Calculated properties

LDA predicts that InAg2ScO4 (space group P-3m1) has a calculated smallest direct gap of 1.446 eV. HISS predicts that the GaAuS2(010) surface (space group Cc) (16.8 Å thick layer) has a calculated smallest direct gap of 2.838 eV.